First-principles data

1. strontium bismuth niobate (Cmc2_1): BEEF-vdW (remark: without LO-TO splitting) ω_max(Γ) 836 cm-1